{"compound": "low-density a-InGaZnO4 (ρ = 5.24 g/cm³)", "system": "O atom (bonded to 2 In and 1 Ga; 3.91 Å from the defect) at interstitial H (charge -1; as H on metal; nearest metals In at 1.9 Å, In at 2.1 Å, Ga at 3.1 Å, Ga at 3.1 Å and Zn at 3.4 Å)", "method": "DFT (r2SCAN)", "remark": "such values missed their lab check; a learned potential made the glass; usually not the lowest form at this charge", "quadrupole coupling C_Q of ¹⁷O [MHz]": 5.83, "field-gradient asymmetry η": 0.36}